{"compound": "V_O+NH near the interface of amorphous SiO2 on amorphous InGaZnO4", "system": "0.8 Å into the a-InGaZnO4 from interface 1", "method": "DFT-HSE06", "remark": "one site in one model; a lower structure may be missing; includes a wider rearrangement of the stack; not checked against measurements", "E_b (positive if bound) relative to an isolated NH radical at fixed charge +2 [eV]": 2.45, "E_bind(NH) (relative to the isolated radical, Fermi energy at the VBM of amorphous InGaZnO4, positive if exothermic) [eV]": 2.45, "NH binding energy E_b (vs. free radical, positive = bound, E_F at a-InGaZnO4 midgap) [eV]": 2.45}